Within HSE06, NiFeO(AsO₄) in C2/c, no. 15 is found to have a maximum local moment m_max of 4.02 μ_B, a saturation magnetisation μ_0M_s of 0.00 T and a ferromagnetic stabilization energy relative to the lowest competing magnetic order of -53 meV per magnetic atom.
Within r2SCAN, CsKFe₂O₄ in P222₁, no. 17 is found to have a maximum local moment m_max of 3.49 μ_B, a saturation magnetisation μ_0M_s of 0.00 T and a ferromagnetic stabilization energy relative to the lowest competing magnetic order of -464 meV per magnetic atom.
Within r2SCAN, Cs5MnO4 in P-1 is found to have a maximum local moment m_max of 3.00 μ_B, a saturation magnetisation μ_0M_s of 0.00 T and a ferromagnetic stabilization energy relative to the lowest competing magnetic order of -25 meV per magnetic atom.
Within r2SCAN, GdPd₂Si₂ in I4/mmm, no. 139 is found to have a maximum local moment m_max of 7.11 μ_B, a saturation magnetisation μ_0M_s of 0.00 T, a modulus of the electron spin polarization P(EF) of 0.0 % and a ferromagnetic stabilization energy relative to the lowest competing magnetic order of -12 meV per magnetic atom.
Within r2SCAN, SrMnTeO6 in P312 is found to have a maximum local moment m_max of 2.50 μ_B, a saturation magnetisation μ_0M_s of 0.00 T and a ferromagnetic stabilization energy relative to the lowest competing magnetic order of -3 meV per magnetic atom.
Within r2SCAN+rVV10, Gd2Te3 in R-3 is found to have a maximum local moment m_max of 7.03 μ_B, a saturation magnetisation μ_0M_s of 0.44 T and a ferromagnetic stabilization energy relative to the lowest competing magnetic order of -2 meV per magnetic atom.
Within r2SCAN+rVV10, LiAgF₃ in Cc, no. 9 is found to have a maximum local moment m_max of 0.54 μ_B, a saturation magnetisation μ_0M_s of 0.00 T and a ferromagnetic stabilization energy relative to the lowest competing magnetic order of -20.6 meV per magnetic atom.
Tb2Mn2O7 in Fd-3m was studied in r2SCAN+U (remark: 4f moments left out), where its maximum local moment m_max equals 2.72 μ_B, its saturation magnetisation μ_0M_s equals 0.57 T and its ferromagnetic stabilization energy relative to the lowest competing magnetic order equals 7 meV per magnetic atom.
Within r2SCAN, GdRhPd₅Bi in P4/mmm, no. 123 is found to have a maximum local moment m_max of 7.01 μ_B, a saturation magnetisation μ_0M_s of 0.00 T, a modulus of the electron spin polarization P(EF) of 0.0 % and a ferromagnetic stabilization energy relative to the lowest competing magnetic order of -1 meV per magnetic atom.
Within r2SCAN+U+rVV10, MnPoBr₆ in R3̄, no. 148 (remark: the magnetic order is undecided) is found to have a maximum local moment m_max of 4.57 μ_B, a saturation magnetisation μ_0M_s of 0.00 T and a ferromagnetic stabilization energy relative to the lowest competing magnetic order of 0.0 meV per magnetic atom.
GdOF in P-62m was studied in r2SCAN (remark: the magnetic order is undecided), where its maximum local moment m_max equals 6.91 μ_B, its saturation magnetisation μ_0M_s equals 0.00 T and its ferromagnetic stabilization energy relative to the lowest competing magnetic order equals -1 meV per magnetic atom.
potassium hexafluoromolybdate(III) (K₃MoF₆) in Fm3̄m, no. 225 was studied in r2SCAN+U (remark: the magnetic order is undecided), where its maximum local moment m_max equals 1.73 μ_B, its saturation magnetisation μ_0M_s equals 0.19 T and its ferromagnetic stabilization energy relative to the lowest competing magnetic order equals 0.0 meV per magnetic atom.
NaCuFe₂Se₃S in Cm, no. 8 was studied in r2SCAN, where its maximum local moment m_max equals 3.35 μ_B, its saturation magnetisation μ_0M_s equals 0.00 T and its ferromagnetic stabilization energy relative to the lowest competing magnetic order equals -405 meV per magnetic atom.
Within r2SCAN, YbYH₃ in Fd3̄m, no. 227 is found to have a maximum local moment m_max of 0.25 μ_B, a saturation magnetisation μ_0M_s of 0.16 T, a modulus of the electron spin polarization P(EF) of 63 % and a ferromagnetic stabilization energy relative to the lowest competing magnetic order of 10 meV per magnetic atom.
Within r2SCAN, Co2VSb in Fm-3m is found to have a maximum local moment m_max of 1.51 μ_B, a saturation magnetisation μ_0M_s of 0.87 T, a modulus of the electron spin polarization P(EF) of 100 % and a ferromagnetic stabilization energy relative to the lowest competing magnetic order of 95.1 meV per magnetic atom.
Within r2SCAN, Mn₄FeIr in P4mm, no. 99 is found to have a maximum local moment m_max of 3.88 μ_B, a saturation magnetisation μ_0M_s of 0.42 T and a modulus of the electron spin polarization P(EF) of 15 %.